Computed values

Task: estimate the PBEsol result for tetragonal V2MoPd (110) (space group P4/mmm, No. 123) (slab thickness = 10.8 Å).
Answer: D(E) averaged from about 0.2 eV below to about 0.2 eV above EF 1.068 states/eV per atom

Q: What does r2SCAN-L give for Zr3O2 (space group R-3c)?
A: The D(E) averaged from about 0.2 eV below to about 0.2 eV above EF is 0.216 states/eV per atom.